RPBE run on F2Sr (Fm-3m), fluorite-type structure, in tension along [110], other stresses relaxed (remark: the same calculation in r2SCAN missed its lab check; in r2SCAN an instability sets in before the peak) finished: ideal strength in tension (first peak of the true stress vs. strain curve) = 7.03 GPa
HSE06 on r2SCAN+rVV10 geometries run on Sb2Te3 (R-3m), tetradymite structure, in tension along [2-1-10], other stresses relaxed (remark: the same calculation in r2SCAN+rVV10 missed its lab check; a rough estimate, from a coarse k-mesh; in r2SCAN+rVV10 an instability sets in before the peak) finished: σ_ideal in tension, estimated at r2SCAN+rVV10's strain of maximum stress = 7.71 GPa
RPBE run on AsIn (F-43m), under a constant hydrostatic pressure of 4 GPa, in tension along [100], other stresses relaxed, stress and strain counted from the hydrostatic state (remark: not checked against measurements; in r2SCAN an instability sets in before the peak) finished: ideal strength in tension (first peak of the true stress vs. strain curve) = 13.3 GPa, engineering strain at the peak of the tensile stress–strain curve = 30 %
DFT (r2SCAN) run on NTi (Fm-3m), ordered alloy with vanadium at a site fraction x = 1/8 on the titanium sublattice, neutral Ti7VN8 cell of symmetry Fm-3m, in tension along [100], other stresses relaxed (remark: not checked against measurements; earlier instabilities weren't tested; the pure host has one before its peak) finished: ideal strength in tension (first peak of the true stress vs. strain curve) = 34.0 GPa, engineering strain at the peak of the tensile stress–strain curve = 15 %
RPBE run on Σ13 (431)[-111] symmetric tilt grain boundary in bcc Mo, pulled along its normal at 0 K with the lateral lattice held, 40-site bicrystal 2.7 Å across at its narrowest with boundaries 13 Å apart, 450 eV cutoff (remark: not checked against measurements; usually a few % past an instability) finished: ideal tensile strength σ_max (peak normal stress) = 26.5 GPa
RPBE run on O2Zr (Pca2_1), polar orthorhombic structure, axes b < c < a, in tension along [100], other stresses relaxed (remark: the same calculation in r2SCAN missed its lab check; the functionals may not fail in the same way; the crystal gives way abruptly) finished: ideal strength in tension (first peak of the true stress vs. strain curve) = 2.28 GPa
DFT-PBEsol run on perfect crystal of hcp Ru, pulled normal to (11-21) at 0 K with the lateral lattice held and no shear, in its smallest cell, which allows no slip (remark: not checked against measurements) finished: ideal tensile strength σ_max (peak normal stress) = 50.0 GPa
DFT (r2SCAN) run on Σ = 5 (310) symmetric tilt boundary about [001] in fcc copper decorated with substitutional tungsten, one W atom per 0.20 nm² of boundary, pulled along its normal at 0 K with the lateral lattice held, 40-site bicrystal 3.6 Å across at its narrowest with boundaries 12 Å apart (remark: not checked against measurements; usually a few % past an instability) finished: ideal tensile strength σ_max (peak normal stress) = 21.9 GPa